DFT results

Task: estimate the DD-PBE0 on HSE06 geometries result for a Cd substitutional on Ga next to an In substitutional on Ga (Cd(Ga)–In(Ga)) in wurtzite gallium mononitride [P6_3mc, no. 186] (charge +1, spin 1, about C1 symmetry, nucleus: Cd with 4 N at 2.11 to 2.20 Å, part of the defect, 2.19 Å from the atom with the most spin) (remark: the isotropic part lacks core polarization).
Answer: isotropic part of the hyperfine interaction with cadmium-111 356 MHz and anisotropic ¹¹¹Cd hyperfine coupling constant b (A∥ = a + 2b) 18.0 MHz